First-principles data

Q: What does r²SCAN with spin–orbit coupling give for MgSb4Te7 (space group P-3m1) (remark: The undoped crystal's own electrons and holes change the coefficient by 10 μV/K or more up to 10¹⁸ per cm³ at 300 K, up to 10¹⁹ at 600 K and up to 10²⁰ at 900 K, and the second set's often at heavier doping and lower temperature too. Those values, of which some even have their sign reversed, hang on the gap, and on giving electrons and holes the same relaxation time. r2SCAN can close a real gap. HSE06 gives these bands a gap of 0.12 eV)?
A: The intrinsic a-axis thermopower at 600 K is -28 μV/K, the intrinsic a-axis thermopower at 900 K is -16 μV/K and the thermoelectric power of the undoped crystal parallel to the c axis at 600 K is 252 μV/K.

Task: estimate the r²SCAN with spin–orbit coupling result for Co3Ga (space group P63/mmc).
Answer: MCA constant 3.04 MJ/m³, E_MAE 0.29 meV per magnetic atom, magnetic anisotropy field H_K 6.1 T, dimensionless magnetic hardness (κ) 1.56 and theoretical limit of the magnetic energy product (BH)_max 313 kJ/m³

Task: estimate the r²SCAN with HSE06 band edges result for the Al_Si defect in K2NiF4-type Ca2SiO4 (Δμ at the growth limit of lowest defect ΔH_f) (remark: further charges may be stable).
Answer: defect formation energy ΔH_D,q (q = 0, E_F = E_V) -0.01 eV and defect formation energy ΔH_D,q (q = -1, E_F = E_V) 0.79 eV

Q: What does r²SCAN with spin–orbit coupling give for holes in the valence band of Bi2Ca2Se5 (space group P-3m1) (remark: The undoped crystal's own electrons and holes change the coefficient by 10 μV/K or more up to 10¹⁸ per cm³ at 600 K and up to 10¹⁹ at 900 K, and the second set's often at heavier doping and lower temperature too. Those values, of which some even have their sign reversed, hang on the gap, and on giving electrons and holes the same relaxation time. r2SCAN usually makes a gap too narrow. HSE06 gives these bands a gap of 0.72 eV)?
A: The Seebeck coefficient S at T = 300 K and doping concentration 1e+21 cm⁻³ is 27 μV/K.

Task: estimate the DFT (r2SCAN) result for Ir-193 Moessbauer spectrometry of IrBaNaF6 (space group P312).
Answer: quadrupole splitting ΔE_Q of Ir 0.02 mm/s, electric field gradient V_zz at Ir 0.117 ×10²¹ V/m² and asymmetry parameter of the electric field gradient at Ir 0.00

Q: What does r²SCAN with spin–orbit coupling give for Ni2Sr2GeN (space group Immm)?
A: The orbital contribution to the Ge magnetic moment with spins oriented along the a axis is 0.004 μB, the m_orb(Ge) for M ∥ b is 0.002 μB and the m_orb(N) for M ∥ b is 0.005 μB.

Q: What does DFT (r2SCAN) give for WZrMgO6 (space group P42nm) (at a temperature of 300 K)?
A: The κ_lat is 2.9 W m⁻¹ K⁻¹, the isotope-pure lattice thermal conductivity (LTC) is 3.0 W m⁻¹ K⁻¹, the κ_lat (grain size 100 nm) is 2.6 W m⁻¹ K⁻¹, the phonon thermal diffusivity D_ph is 1.1 mm²/s and the heat-capacity-weighted phonon–phonon linewidth in per cent of frequency is 5.7.

Q: What does r²SCAN+rVV10 with HSE06 band edges give for the Ba_Cs defect in anti-CdCl2-type Cs2O (space group R-3m) (Δμ at the growth limit of lowest defect ΔH_f) (remark: further charges may be stable)?
A: The defect formation enthalpy with the Fermi energy at midgap is -0.28 eV.

Task: estimate the DFT (r2SCAN) result for Al3Ga2IrSc3 (space group P-62m).
Answer: electric field gradient V_zz at Ir -9.30 ×10²¹ V/m² and asymmetry parameter of the electric field gradient at Ir 0.00

Task: estimate the HSE06 with spin–orbit coupling result for rock-salt LaN (space group Fm-3m).
Answer: equilibrium electron-hole pair density of the undoped crystal at 300 K 8e+13 cm⁻³

Task: estimate the r²SCAN with spin–orbit coupling result for Au8Mn (space group I4/mmm).
Answer: MCA constant 0.31 MJ/m³ and E_MAE 0.30 meV per magnetic atom

Task: estimate the r²SCAN with spin–orbit coupling result for GaRu3Mn2 (space group Cmmm).
Answer: MCA constant 0.19 MJ/m³ and E_MAE 0.048 meV per magnetic atom